DFT results

According to r²SCAN+rVV10, the reaction Al-N + H2 → Al-H + H-N of one molecule with one Al-N bond in a-Al₃O₃N (at one 1.92 Å bond picked for a low transition state, with the attacked Al bonded to 1 O and 3 N, and the leaving N to 4 Al at angles of 101°, 106° and 133° to the bond, in the product) (remark: a learned potential made the glass; other bonds change too) has a net Bader charge of the aluminum atom under attack of 2.42 e, a Bader charge q(N) of the leaving atom of -1.97 e, a Bader charge of the molecule's attacking hydrogen of -0.78 e and a Bader charge on the transferred H atom of 0.35 e.
At the r²SCAN+rVV10 level, the reaction Al-O + HBr → Al-Br + H-O of one molecule with one Al-O bond in a-Al₂SiO₅ (at one 2.09 Å bond picked for a low transition state, with the attacked Al bonded to 5 O, and the leaving O to 1 Si and 2 Al at angles of 92° and 132° to the bond, before the molecule comes) (remark: a learned potential made the glass) shows a net Bader charge of the aluminum atom under attack of 2.51 e and a Bader charge q(O) of the leaving atom of -1.66 e.
At the r²SCAN+rVV10 level, the reaction Al-O + H2 → Al-H + H-O of one molecule with one Al-O bond in a-LaAlO₃ (molecule-free reference, representative r(Al–O) = 1.78 Å, attacked Al bonded to 4 O, leaving O to 2 Al and 1 La at 114° and 122° to the bond) (remark: a learned potential made the glass) shows a net Bader charge of the aluminum atom under attack of 2.48 e and a Bader charge q(O) of the leaving atom of -1.63 e.